{"compound": "Ca₅Sn₂P₆", "space_group": "Pbam", "system": "evaluated at temperature T = 300 K", "method": "r²SCAN", "lattice thermal conductivity [W/(m K)]": 2.2, "isotopically pure lattice thermal conductivity [W/(m K)]": 2.2, "lattice thermal conductivity in 100 nm grains [W/(m K)]": 1.7, "lattice thermal diffusivity [mm²/s]": 1.4, "isochoric heat capacity [MJ/(m³ K)]": 1.60, "heat capacity weighted anharmonic linewidth percent of frequency": 2.2}
{"compound": "SrFeIrO₆", "space_group": "P312", "method": "r2SCAN+U", "net moment [μB per atom]": 0.00}